First-principles data

Crystal & Space group & Case & Theory & Result \\
\hline
Zr$_{4}$PdGa(110) slab & P4/mcc & - & DFT-r2SCAN & surface energy 1.92 J/m² \\
La$_{2}$IrGa(10-2) slab & P2$_{1}$/m & - & r²SCAN+rVV10 & surface energy 1.01 J/m² \\
Ca2MnF6 & I4/mmm & (102) surface & r²SCAN+U & surface energy 0.55 J/m² \\
Ba$_{6}$Sm$_{2}$CoAl$_{3}$O$_{15}$ & Cc & - & DFT-r2SCAN & density 6.17 g/cm³ \\